DFT results

Compound, Symmetry, System, Functional, Remark, Surface energy σ [J m-2]
ScAgZn₂(110) surface, "Fm3̄m, cubic", t_film = 18.0 Å, vdW-DF-cx, doubtful: it includes the strain energy of another functional's geometry, 1.46